Computed values

monoclinic GaTaO4 [C2/m]
functional: r2SCAN
mean distance from Ta to its 6 nearest neighbours: 2.008 Å